Calculations on a freestanding Hf0.5Zr0.5O2 membrane with (112) faces and 8 cation layers, derived from the tetragonal P42/nmc polymorph (cations ordered in alternating Hf and Zr planes, 3 HCl added to each face of the 37 Å² surface cell, Miller indices for a 3.6 × 3.6 × 5.2 Å cell) with r2SCAN+rVV10 (remark: not checked against measurements; it may have no barrier to the lower form; sensitive to the arrangement of H; only metastable) yield a mean bond length of Cl bound to 1 cation (at the face with the lower vacuum level) of 2.52 Å, a mean Bader charge of Cl bound to 1 cation (at the face with the lower vacuum level) of -0.66 e, a mean M–(μ_2-Cl) bond distance on the face with the lower vacuum energy level of 2.63 Å, an avg. Cl Bader charge (bound to 2 cations, lower-E_vac face) of -0.69 e, a mean M–(μ_3-O) bond distance on the face with the lower vacuum energy level of 2.08 Å and an avg. O Bader charge (bound to 3 cations, lower-E_vac face) of -1.30 e.